Computed values

[r²SCAN] Mg7NiO8 (P4/mmm), neutral O vacancy (site 3 of 4), 32-atom cell (remark: doubtful): calculated max. energy gap near E_F = 0.657 eV